formula, space group, case, theory, remark, result
Ta2Hf2MoZr3C4N4, C2/m, -, HSE, doubtful: it includes the strain energy of another functional's geometry, formation energy -1.18 eV per atom
CuTlS, P4/nmm, "two-dimensional crystal, 2 layers", r2SCAN+SOC, -, ionization energy 3.29 eV